Calculated properties

| Formula | Case | Method | Remark | net Bader charge of the adsorbate [e] | Work function shift upon adsorption [eV] | Largest harmonic frequency of the adsorbed species [1/cm] |
|---|---|---|---|---|---|---|
| CH2OH adsorbed on Ru(0001) precovered with 5.9 CH3 per nm² | 1.02 nm² cell | rev-vdW-DF2 | - | -0.28 | 0.12 | 3553 |
| CH3OH adsorbed on Rh(211) precovered with 1.7 (MeCp) per nm² | 1.78 nm² cell | rev-vdW-DF2 | the layer has a lower arrangement that the search missed | -0.01 | -0.14 | 3195 |
| (CH3)2NNH2 adsorbed on Ir(111) precovered with 1.9 hfac per nm² | 1.61 nm² cell, hfac: hexafluoroacetylacetonate | rev-vdW-DF2 | - | 0.46 | -0.71 | 3334 |
| CH3CH2I on acac-precovered Mo(110) (2.3 acac/nm²) | 1.75 nm² cell, acac: acetylacetonate | rev-vdW-DF2 | the layer has a lower arrangement that the search missed | -0.09 | -0.27 | 3043 |